Calculations on C6H6* + O* → cyclo[CCHCHCHCHCH]* + OH* on the Rh(111) surface with harmonic transition-state theory on optB88-vdW//rev-vdW-DF2 (remark: the same calculation in rev-vdW-DF2 missed its lab check on barriers) yield a log10 of the site-normalized forward rate constant in s⁻¹ at unit coverages, 200 °C of -4.3, a log10 of the site-normalized forward rate constant in s⁻¹ at unit coverages, 300 °C of -1.2, a log10 of the site-normalized forward rate constant in s⁻¹ at unit coverages, 400 °C of 1.0 and a log10 of the reverse rate coefficient in s⁻¹ per surface site at 300 °C, for unit coverages of the reacting species of 6.3.

Calculations on the surface reaction MoO2I2_ads → MoO2I_ads + I_ads on single-crystal Mo(321) with harmonic transition-state theory on RPBE//rev-vdW-DF2 (remark: it probably has a faster way to split) yield a lg(k_fwd/s⁻¹) at 200 °C of 11.2, a lg(k_fwd/s⁻¹) at 300 °C of 11.4, a lg(k_fwd/s⁻¹) at 400 °C of 11.6, a log10 of the reverse rate coefficient in s⁻¹ per surface site at 300 °C, for unit coverages of the reacting species of 9.5 and a common logarithm of the reaction probability per molecule striking the surface from the gas at 300 °C of 0.0.

With harmonic transition-state theory on RPBE//rev-vdW-DF2, we obtain for detachment of acac from SiH2 in SiH2OC(CH3)(CHC(CH3)(O))* on Ru(10-15), with both fragments remaining adsorbed (acac: acetylacetonate) (remark: only an estimate, as no saddle converged) a lg(k_fwd/s⁻¹) at 200 °C of 13.0, a lg(k_fwd/s⁻¹) at 300 °C of 13.1, a lg(k_fwd/s⁻¹) at 400 °C of 13.1 and a log10 of the reverse rate coefficient in s⁻¹ per surface site at 300 °C, for unit coverages of the reacting species of 6.9.

With harmonic transition-state theory on optB88-vdW//rev-vdW-DF2, we obtain for SiIN(CH3)2* → SiN(CH3)2* + I* on the Si-terminated Mo3Si(110) surface (remark: the same calculation in rev-vdW-DF2 missed its lab check on barriers) a lg(k_fwd/s⁻¹) at 200 °C of 12.1, a lg(k_fwd/s⁻¹) at 300 °C of 12.5, a lg(k_fwd/s⁻¹) at 400 °C of 12.9 and a log10 of the reverse rate coefficient in s⁻¹ per surface site at 300 °C, for unit coverages of the reacting species of 12.4.

With harmonic transition-state theory on optB88-vdW//rev-vdW-DF2, we obtain for the surface step CH3CH(CH3)NC(CH3)(O)NCH(CH3)CH3* + O* → CH3CH(CH3)NC(CH3)(O)NC(CH3)CH3* + OH* on the (0001) face of cobalt (remark: the same calculation in rev-vdW-DF2 missed its lab check on barriers) a log10 of the site-normalized forward rate constant in s⁻¹ at unit coverages, 200 °C of -0.7, a log10 of the site-normalized forward rate constant in s⁻¹ at unit coverages, 300 °C of 1.6, a log10 of the site-normalized forward rate constant in s⁻¹ at unit coverages, 400 °C of 3.3 and a log10 of the reverse rate coefficient in s⁻¹ per surface site at 300 °C, for unit coverages of the reacting species of 0.3.

With harmonic transition-state theory on optB88-vdW//rev-vdW-DF2, we obtain for the reaction Mo(HCl)(NH)Cl* → Mo(NH)Cl* + HCl* on Mo/N-terminated β-Mo2N(001) (remark: the same calculation in rev-vdW-DF2 missed its lab check on barriers; only an estimate, as no saddle converged) a lg(k_fwd/s⁻¹) at 200 °C of 13.0, a lg(k_fwd/s⁻¹) at 300 °C of 13.1, a lg(k_fwd/s⁻¹) at 400 °C of 13.0 and a log10 of the reverse rate coefficient in s⁻¹ per surface site at 300 °C, for unit coverages of the reacting species of 11.6.

With harmonic transition-state theory on RPBE//rev-vdW-DF2, we obtain for the reaction TiI4* + H* → TiI3* + HI* on Al-terminated Al3Ti(110) (remark: probably too high; only an estimate, as no saddle converged) a log10 of the site-normalized forward rate constant in s⁻¹ at unit coverages, 200 °C of -0.4, a log10 of the site-normalized forward rate constant in s⁻¹ at unit coverages, 300 °C of 2.4, a log10 of the site-normalized forward rate constant in s⁻¹ at unit coverages, 400 °C of 4.3 and a log10 of the reverse rate coefficient in s⁻¹ per surface site at 300 °C, for unit coverages of the reacting species of 10.0.

With harmonic transition-state theory on r²SCAN+rVV10//rev-vdW-DF2, we obtain for the surface reaction [Ir(CH3C(O)CC(CH3)O)(acac)]_ad → [Ir(acac)]_ad + [CH3C(O)CC(CH3)O]_ad on the (111) facet of Ir (acac: acetylacetonate) (remark: the same calculation in rev-vdW-DF2 missed its lab check on barriers) a lg(k_fwd/s⁻¹) at 200 °C of 4.0, a lg(k_fwd/s⁻¹) at 300 °C of 5.8, a lg(k_fwd/s⁻¹) at 400 °C of 7.1 and a log10 of the reverse rate coefficient in s⁻¹ per surface site at 300 °C, for unit coverages of the reacting species of 6.0.

With harmonic transition-state theory on optB88-vdW//rev-vdW-DF2, we obtain for the reaction Al(C2H5)3F* → Al(C2H5)3* + F* on Al-terminated γ-TiAl(110) (remark: the same calculation in rev-vdW-DF2 missed its lab check on barriers; the surface itself rearranges; DFT didn't follow the whole path) a lg(k_fwd/s⁻¹) at 200 °C of 1.8, a lg(k_fwd/s⁻¹) at 300 °C of 3.5, a lg(k_fwd/s⁻¹) at 400 °C of 4.7 and a log10 of the reverse rate coefficient in s⁻¹ per surface site at 300 °C, for unit coverages of the reacting species of 8.6.

With harmonic transition-state theory on optB88-vdW//rev-vdW-DF2, we obtain for the formation of Al(N(CH3)2)* and Br* from Al(N(CH3)2)Br* on the Al-terminated (110) facet of Al3Ta (remark: the same calculation in rev-vdW-DF2 missed its lab check on barriers) a lg(k_fwd/s⁻¹) at 200 °C of 5.6, a lg(k_fwd/s⁻¹) at 300 °C of 6.9, a lg(k_fwd/s⁻¹) at 400 °C of 7.7 and a log10 of the reverse rate coefficient in s⁻¹ per surface site at 300 °C, for unit coverages of the reacting species of 12.9.

Calculations on the dissociation of adsorbed CH3CH2CH2CH3 into adsorbed CH3CH2CH2CH2 and H on the Al/Ni-terminated NiAl(110) surface with harmonic transition-state theory on rev-vdW-DF2 (remark: this method missed its lab check on barriers) yield a lg(k_fwd/s⁻¹) at 200 °C of -0.8, a lg(k_fwd/s⁻¹) at 300 °C of 1.4, a lg(k_fwd/s⁻¹) at 400 °C of 3.0, a log10 of the reverse rate coefficient in s⁻¹ per surface site at 300 °C, for unit coverages of the reacting species of 7.9 and a common logarithm of the reaction probability per molecule striking the surface from the gas at 300 °C of -11.2.

With harmonic transition-state theory on rev-vdW-DF2, we obtain for CH3OH* → CH3* + OH* on Ni(111) (remark: this method missed its lab check on barriers) a lg(k_fwd/s⁻¹) at 200 °C of -3.6, a lg(k_fwd/s⁻¹) at 300 °C of -0.7, a lg(k_fwd/s⁻¹) at 400 °C of 1.3, a log10 of the reverse rate coefficient in s⁻¹ per surface site at 300 °C, for unit coverages of the reacting species of -6.8 and a common logarithm of the reaction probability per molecule striking the surface from the gas at 300 °C of -12.0.

With harmonic transition-state theory on rev-vdW-DF2, we obtain for the reaction chain-C6* → CCCCC* + C* on Si-terminated tetragonal MoSi2(112) (chain-C6: a chain of bare carbon atoms) (remark: this method missed its lab check on barriers; the surface itself rearranges; only an estimate, as no saddle converged) a lg(k_fwd/s⁻¹) at 200 °C of -6.2, a lg(k_fwd/s⁻¹) at 300 °C of -2.7, a lg(k_fwd/s⁻¹) at 400 °C of -0.2 and a log10 of the reverse rate coefficient in s⁻¹ per surface site at 300 °C, for unit coverages of the reacting species of 4.2.

Calculations on CH3C(O)CHCC* → CH2C(O)CHCC* + H* on the Si-terminated CoSi2(111) surface with harmonic transition-state theory on optB88-vdW//rev-vdW-DF2 (remark: the same calculation in rev-vdW-DF2 missed its lab check on barriers; the surface itself rearranges) yield a lg(k_fwd/s⁻¹) at 200 °C of -1.3, a lg(k_fwd/s⁻¹) at 300 °C of 1.0 and a lg(k_fwd/s⁻¹) at 400 °C of 2.7.

With harmonic transition-state theory on RPBE//rev-vdW-DF2, we obtain for the reaction Ti(CH3)(Cp)* → Ti(Cp)* + CH3* on N/Ti-terminated TiN(100) (remark: the saddle has no imaginary mode on a rigid slab) a lg(k_fwd/s⁻¹) at 200 °C of 2.3, a lg(k_fwd/s⁻¹) at 300 °C of 4.2, a lg(k_fwd/s⁻¹) at 400 °C of 5.6 and a log10 of the reverse rate coefficient in s⁻¹ per surface site at 300 °C, for unit coverages of the reacting species of 8.5.

Calculations on the reaction CCCHCHCC* → CHCHCC* + C2* on Si/Ti-terminated C54-TiSi2(131) (axes a < b < c) with harmonic transition-state theory on r²SCAN+rVV10//rev-vdW-DF2 (remark: the same calculation in rev-vdW-DF2 missed its lab check on barriers; the saddle has no imaginary mode on a rigid slab; a much lower path may exist; the saddle is mainly another motion than the bond's breaking) yield a lg(k_fwd/s⁻¹) at 200 °C of -5.4, a lg(k_fwd/s⁻¹) at 300 °C of -2.1, a lg(k_fwd/s⁻¹) at 400 °C of 0.2 and a log10 of the reverse rate coefficient in s⁻¹ per surface site at 300 °C, for unit coverages of the reacting species of -2.0.